First-principles data

LDA gives YTh3 (space group Pm-3m) (remark: doubtful: it includes the strain energy of another functional's geometry) an enthalpy of mixing ΔH_mix with respect to pure Fm-3m thorium and Fm-3m yttrium of 48.29 meV per atom. TPSS predicts that tetragonal YTh (space group P4/mmm, tetragonal) (remark: doubtful) has an enthalpy of mixing ΔH_mix with respect to pure Fm-3m thorium and Fm-3m yttrium of 23.82 meV per atom.